Computed values

Within DFT (r2SCAN), BaPtAl3 (space group I4mm) (using the BaPtSi3 cell parameters) is found to have a DOS near EF (about ±0.2 eV) of 0.550 states/eV per atom.

Al3BP3As (space group Pmm2) (-0.75% biaxial strain in the (001) plane) was studied in DFT (PBEsol) (remark: doubtful), where its εs equals 11.5.

Within MACE-MPA-0 (machine-learned potential), Sc2Pb (space group P6_3/mmc) is found to have a volume of 24.1 Å³/atom.

MgHf3N4 (space group Pm-3m) (+1.2% shear, axes [001] and [110]) was studied in LAK, where its computed electronic band gap equals 0.00 eV.

Within rev-vdW-DF2, antiperovskite Y3TlC (space group Pm-3m) is found to have a volume of 23.5 Å³/atom.

germania (space group I4_1/amd) was studied in DD-PBE0, where its computed smallest direct gap equals 5.825 eV. In the lab, GeO2 (rutile, P42/mnm) shows a band gap of 4.68 eV.

Within PET-OMat-S (machine-learned potential), TaNi5 (space group Cmmm) (-2.25% biaxial strain in the (001) plane, other dimensions held) (remark: without LO-TO splitting) is found to have a highest Γ-point phonon frequency of 295 1/cm.

Within r²SCAN+SOC, TiNbGaC (space group P6_3mc) is found to have a DOS near EF (about ±0.2 eV) of 0.288 states/eV per atom.